| formula | space group | case | method | remark | result |
|---|---|---|---|---|---|
| YIr5 | P6/mmm | - | MACE-MPA-0 (machine-learned potential) | - | volume 17.6 A^3/atom |
| (110) tetragonal InAgZr<sub>2</sub> surface | #123 | 8.8 Å film | r2SCAN meta-GGA | - | computed band gap 0.00 eV |
| (10-10) trigonal TaTi<sub>2</sub>C<sub>2</sub>N surface | #164 | 5.3 Å film | N12 | - | workfunction 3.78 eV |
| (110) orthorhombic ordered Sr<sub>0.5</sub>Ca<sub>1.5</sub>Ge surface | #26 | 8.5 Å film | r2SCAN+rVV10 | - | surface formation energy 0.88 J m⁻² |
| Zr6N2O | Pnnm | - | DFT (PBEsol) | - | lowest zone-center optical phonon frequency (negative if imaginary) 68.39 cm^-1 |
| Hf4P5 | I4/m | - | r2SCAN meta-GGA | - | D(E) averaged from about 0.4 eV below to about 0.4 eV above E<sub>F</sub> 0.248 states/eV per atom |
| tetragonal ZnPt<sub>5</sub> | #123 | gallium at the platinum position (Ga<sub>Pt</sub>) (site 2 of 3), 1 in 20 | r2SCAN+SOC | - | D(E) averaged from about 0.4 eV below to about 0.4 eV above E<sub>F</sub> 0.860 states/eV per atom |
| InGaB4As6 | Cm | - | SCAN+rVV10 | doubtful: it includes the strain energy of another functional's geometry | enthalpy of formation 0.00 eV per atom |
| orthorhombic ordered In<sub>0.25</sub>Al<sub>0.75</sub>P<sub>0.25</sub>Sb<sub>0.75</sub> | #25 | neutral antimony-site vacancy (V<sub>Sb</sub>) (site 3 of 3), 32-atom cell | DFT (PBEsol) | doubtful | net spin magnetic moment per cell 0.408 Bohr magnetons; largest local magnetic moment (spin contribution) 0.026 Bohr magnetons |
| cubic SnZnRh | #216 | neutral zinc interstitial (Zn<sub>i</sub>), 24-atom cell, from the pure elements | r2SCAN+SOC | - | energy of formation 0.11 eV |
| Ti2NbRh3 | P4/mmm | (110) surface, 6.2 Å film | DFT (PBEsol) | - | surface formation energy 2.27 J m⁻² |
| monoclinic AuSrSbSe<sub>3</sub> | #11 | yttrium at the strontium position (Y<sub>Sr</sub>), 1 in 4 | r2SCAN meta-GGA | - | cell length a 8.302 Å; b lattice parameter 4.042 Å; c 9.607 Å; average bond length at the dopant site (9 nearest neighbors) 3.092 Å; volume change per atom -3.060 % |
| (100) orthorhombic CdCa<sub>2</sub>Sb<sub>2</sub> surface | #36 | 9.2 Å film | HSE06 hybrid DFT | - | EA 3.20 eV |
| Ge2Bi2Te5 | P1 | neutral Bi-on-Te antisite (site 5 of 10), 36-atom cell | HSE06 hybrid DFT | - | computed largest E<sub>g</sub> near the Fermi energy 0.321 eV; computed occupied-unoccupied gap 0.000 eV |
| MnBiO4 | I41/amd | - | DFT (PBEsol) | - | largest local magnetic moment (spin contribution) 1.506 Bohr magnetons |
| antiperovskite SnBa<sub>3</sub>O | #221 | nitrogen at the oxygen position (N<sub>O</sub>), 1 in 8 | HSE06 hybrid DFT | doubtful | ΔE<sub>sub</sub> 4.30 eV |